Calculated properties

## Al₃In₃P₅Sb (P3m1, no. 156)
DFT-HSE06 results
remark: doubtful: it includes the strain energy of another functional's geometry
ΔE_f: -0.40 eV atom⁻¹

## InB₄P₅ (R3m, no. 160)
r2SCAN+SOC results
ΔE_f: -0.24 eV atom⁻¹

## Ta2GaC (R3m)
DFT-PBEsol results
ΔE_f: -0.59 eV atom⁻¹

## LaSrNO (R3m, no. 160)
SCAN+rVV10 results
ΔE_f: -2.35 eV atom⁻¹